## Ni2RhZnN (P4/mmm)
r²SCAN results
ρ × λ (worst axis): 9.90 ×10⁻¹⁶ Ω m²

## Ca1 O8 Rh4 (R-3m)
r²SCAN results
electronic DOS at the Fermi energy: 0.33 per eV per atom

## Bi1 Hg1 Rb1 Sr1 (F-43m)
r²SCAN+rVV10 results
Rb 4p electron count per atom (filled states): 6.0
barycentre of the filled part of the Rb 4p band referenced to the valence band edge E_v: -11.57 eV
Hg 5d electron count per atom (filled states): 10
barycentre of the filled part of the Hg 5d band referenced to the valence band edge E_v: -7.05 eV
Bi 6s electron count per atom (filled states): 1.8
barycentre of the filled part of the Bi 6s band referenced to the valence band edge E_v: -9.44 eV

## Cu1 Ga1 Mg1 (Pnma)
r²SCAN results
ρ × λ (worst axis): 16.8 ×10⁻¹⁶ Ω m²

## C13H14ClNO2S2 (P2_1)
r²SCAN+rVV10 shifted to the HSE06 gap results
b-axis refractive index at 589 nm: 1.73
n (λ = 589 nm, E nearly ⊥ ab): 1.74
n (λ = 589 nm, E at 5° to a): 1.95

## SrSn2As2 (R-3m)
r²SCAN+rVV10 results
principal EFG component V_zz at the Sr site: 0.00 ×10²¹ V/m²
principal EFG component V_zz at the Sn site: -7.17 ×10²¹ V/m²
η of the EFG at Sn: 0.00
principal EFG component V_zz at the As site: -6.69 ×10²¹ V/m²
η of the EFG at As: 0.00
absolute value of the nuclear quadrupole coupling constant of arsenic: 50.3 MHz

## Ag1 Ga1 In4 Se8 (P-42m)
r²SCAN+SOC results
hole-band spin splitting: 0.00 meV
SOC-induced conduction-band spin splitting: 0.00 meV
SOC-induced spin-splitting parameter α (conduction band): 0.06 eV Å

## Hf1 Na2 S6 Y2 (C2/m)
r²SCAN results
formation energy from the elements: -2.04 eV/atom

## AgSnF5 (C2/c)
r²SCAN results
nearest-neighbour Sn–F distance: 1.94 Å
nearest-neighbour Ag–F distance: 2.34 Å

## C1 K1 N5 O1 (P2_1/c)
r²SCAN results
principal EFG component V_zz at the K site: 2.01 ×10²¹ V/m²
η of the EFG at K: 0.29
absolute value of the nuclear quadrupole coupling constant of potassium: 2.93 MHz
highest NQR transition frequency for K: 1.48 MHz
principal EFG component V_zz at the C site: 1.12 ×10²¹ V/m²
η of the EFG at C: 0.13

## Cu1 Hf1 Sc1 Zn1 (P4mm)
r²SCAN results
Fermi-level density of states g(E_F) in the presence of SOC: 0.85 per eV per atom
atomisation energy per atom including spin-orbit effects: 4.08 eV/atom

## Co4 Sc3 Ti1 (P4/mmm)
r²SCAN results
reflectivity for light of wavelength 450 nm: 52 %
reflectivity for light of wavelength 550 nm: 50 %
reflectivity for light of wavelength 633 nm: 46 %
reflectivity for light of wavelength 650 nm: 45 %